First-principles data

| Compound | Symmetry | System | Method | Volume [Å3/atom] |
|---|---|---|---|---|
| ScIn2N3 | P-3m1 | -1.5% biaxial strain in the (0001) plane | PBEsol | 11.8 |